Computed values

Within MACE-MPA-0+D3(BJ) (machine-learned potential), GaInSc$_{2}$O$_{6}$ in No. 187 is found to have a formation energy of -2.76 eV atom⁻¹.